First-principles data

1. TiPdSi (F-43m): r²SCAN energy of formation -0.71 eV per atom
2. YRe2Ga2C (P4/mmm): SCAN+rVV10 (remark: doubtful: it includes the strain energy of another functional's geometry) energy of formation -0.33 eV per atom
3. CaFe$_{2}$Si$_{2}$N (I4/mmm): HSE energy of formation -0.45 eV per atom
4. Ag$_{2}$Zn$_{2}$TeO$_{6}$ (C2/m): r²SCAN energy of formation -1.05 eV per atom